When a Ga atom (bonded to 4 O; 3.69 Å from the defect) at an O vacancy with two H 3.9 and 4.1 Å away (charge 0; as two H on metals; the missing O was bonded to 3 Ga; the metals nearest to the vacant site are Ga at 2.1 Å, Ga at 2.1 Å, Ga at 2.8 Å, Ga at 2.9 Å and Ga at 2.9 Å) in a-InGaO (In:Ga = 1:5) is calculated with LAK on r²SCAN geometries (remark: such values missed their lab check; a learned potential made the glass; includes a lasting rearrangement of the glass), the ⁷¹Ga quadrupole coupling constant (C_Q) is 11.5 MHz.
We ran HSE on a Si vacancy with added 3 H near the interface of pseudomorphic Si0.5Ge0.5 on Si(001) (3.4 Å into the Si from interface 1) (remark: one site in one model) and found that its M_tot (spin) for charge state +1 is 0.00 μB.
We ran PBEsol on rescaled r²SCAN geometries on the H-O pair (interstitial H and interstitial O) in Co in Fm-3m (108-site supercell, 3.56 Å apart, sharing 1 host neighbour, H beside 6 Co, O beside 6 Co) (remark: not checked against measurements) and found that its E_bind (> 0 attractive, < 0 repulsive) is -0.049 eV.
When a complex of Mg incorporated on the Hf sublattice and Zr incorporated on the Hf sublattice in o-hafnium oxide in Pca2₁ (in its lowest form at each charge) is calculated with HSE (remark: not checked against measurements), the P_min (q = 0), lowest principal value of the elastic dipole tensor Pij (P > 0 for expansion) is -2.6 eV, the median of the three elastic dipole tensor eigenvalues for the defect with charge 0 (positive when the crystal tends to expand) is 5.5 eV and the maximum eigenvalue of the elastic dipole tensor Pij for q = 0 (positive = expansive) is 10.4 eV.